Calculated properties

Crystal & Space group & System & Functional & Remark & Result & lab value \\
\hline
As$_2$BRb$_3$ & C2/c & at 3 GPa & PET-MAD-S 1.6 (machine-learned potential) & - & lowest zone-center optical phonon frequency (negative if imaginary) 47.80 cm-1 & - \\
Sc4AgZn & P4/mmm & - & HSE06 hybrid DFT & - & calculated E$_{gap}$ 0.00 eV & - \\
Bi$_2$NaO$_6$Sc & R3 & - & BLYP & - & calculated E$_{gap}$ 0.61 eV & - \\
Ag$_3$As$_2$FrRb$_2$ & R-3m & on the lattice of FrRb2Ag3Sb2 & DFT (PBEsol) & without LO-TO splitting & ω$_{max}$(Γ) 219 cm-1 & - \\
Si$_4$Ta$_3$ & I4/mmm & - & r2SCAN meta-GGA & - & crystal density 10.27 g/cm3; average distance from each atom to its closest neighbor 2.696 Å; a 3.316 Å; cell parameter along the c axis 19.27 Å; average first-shell bond length around the Ta site 2.861 Å & - \\
AlMnPtRh & F-43m & - & HSE06 hybrid DFT & - & calculated E$_{gap}$ 0.00 eV & - \\
BaMgPdZn & Cm & - & HSE12s & - & average volume per atom 27.1 Å³ per atom & - \\
GaIr$_2$Sc & Fm-3m & +2% biaxial strain in the (110) plane & SevenNet-l3i5 (machine-learned potential) & - & average volume per atom 15.7 Å³ per atom & - \\
Cs2PoBr5Cl & I4mm & - & r2SCAN meta-GGA & - & calculated E$_{gap}$ 2.95 eV & - \\
Br$_6$NiPd & R-3 & - & DFT (PBEsol) & not the ground state; doubtful & lowest zone-center optical phonon frequency (negative if imaginary) 40.38 cm-1 & - \\
Ag$_2$HgSbTe$_4$ & I-42m & - & r2SCAN meta-GGA & - & E$_f$ -0.06 eV atom⁻¹ & - \\
In2GaAsSb2 & P3m1 & - & PBE0-1/3+SOC & - & average volume per atom 30.2 Å³ per atom & - \\
ordered Si$_{0.5}$Ge$_{0.5}$ & R3 & at 5 GPa & HSE06 hybrid DFT & - & calculated E$_{gap}$ 0.00 eV & Si0.5Ge0.5 (alloy, amorphous): optical gap 1.43 eV (film, hydrogenated a-Si,Ge:H, about 50 at.% Ge, magnetron sputtered, Tauc plot) \\
AsNb$_2$ & I4/mmm & - & MS-B86bl & - & E$_f$ -0.48 eV atom⁻¹ & - \\
AlLaSn & P-6m2 & - & AM05+SOC & - & electronic density of states near the Fermi level (within about 0.2 eV) 0.212 states/eV per atom & - \\
AgCuLa$_2$P$_4$Zn$_2$ & Cm & - & HSE12 & - & average volume per atom 20.3 Å³ per atom & - \\
FeSi$_2$ & Fm-3m & - & DFT-LDA & - & lowest zone-center optical phonon frequency (negative if imaginary) 321.7 cm-1 & - \\
CuPt$_2$Sc & I4/mmm & - & r2SCAN meta-GGA & - & calculated E$_{gap}$ 0.00 eV & - \\
Al$_3$Cu & Pm-3m & - & r2SCAN meta-GGA & - & electron-phonon interaction constant lambda 0.430; electronic mean free path ℓ at 300 K 14.08 nm & - \\
C$_2$CuNa & P4/mmm & - & vdW-DF3-opt2 & - & calculated minimum vertical band gap 0.942 eV & - \\
AgTi$_3$ & Pm-3n & -2% biaxial strain in the (001) plane & HSE06 hybrid DFT & - & calculated E$_{gap}$ 0.00 eV & - \\
Mg$_2$Pd$_3$Sn$_2$ & R3m & - & HSE06 hybrid DFT & - & calculated E$_{gap}$ 0.00 eV & - \\
AsB$_3$N$_2$ & I-4m2 & -1.2% uniaxial strain along [001] & r2SCAN meta-GGA & - & strain-induced change in total energy 1.875 meV/atom; applied uniaxial stress (σ > 0 for tension) -5.800 GPa & - \\
GeSi$_3$Te$_4$Ti$_4$ & I-42m & - & DFT-LDA & doubtful: the average over energy may be far from the value at the Fermi level itself, and can even change the other way & electronic density of states near the Fermi level (within about 0.4 eV) 0.335 states/eV per atom & - \\